First-principles data

Formula, Space group, System, Method, "Bond distance r_Mg–F (bond with the largest elongation, ε_tensile = 27.5%) [angstrom]", "Bond distance r_Mg–F (bond with the largest elongation, ε_tensile = 30%) [angstrom]", "Bond distance r_Mg–F (bond with the largest elongation, ε_tensile = 32.5%) [angstrom]"
MgF₂, P4₂/mnm, "rutile-type, tension parallel to [100] (other stress components fully relaxed)", r2SCAN, 2.292, 2.341, 2.392